- two-dimensional GeS monolayer with the SnS-type lattice, -2% uniaxial armchair strain, no in-plane Poisson relaxation, optimization started from the polar phase: DFT (LDA) (remark: not checked against measurements) 2D stress in the armchair direction (tensile positive) -0.70 N/m, zigzag-direction 2D stress (positive in tension) -0.66 N/m
- two-dimensional GeSe monolayer with the SnS-type lattice, zigzag lattice constant changed by +4%, armchair unchanged, internal coordinates relaxed from a polar input structure: DFT (r2SCAN) (remark: not checked against measurements) 2D stress in the armchair direction (tensile positive) 0.62 N/m, zigzag-direction 2D stress (positive in tension) 1.55 N/m
- an SnS-type monolayer of SnTe, at -1% biaxial strain, relaxed from a polar start: r²SCAN+rVV10 (remark: not checked against measurements) 2D stress in the armchair direction (tensile positive) -0.45 N/m, zigzag-direction 2D stress (positive in tension) -0.65 N/m
- two-dimensional SnSe monolayer with the SnS-type lattice, -2% uniaxial armchair strain, no in-plane Poisson relaxation, optimization started from the polar phase: DFT (r2SCAN) (remark: not checked against measurements) 2D stress in the armchair direction (tensile positive) -0.33 N/m, zigzag-direction 2D stress (positive in tension) -0.39 N/m
- SnS-type monolayer SnS, zigzag lattice constant changed by -2%, armchair unchanged, internal coordinates relaxed from a polar input structure: DFT (r2SCAN) (remark: not checked against measurements) 2D stress in the armchair direction (tensile positive) -0.35 N/m, zigzag-direction 2D stress (positive in tension) -0.85 N/m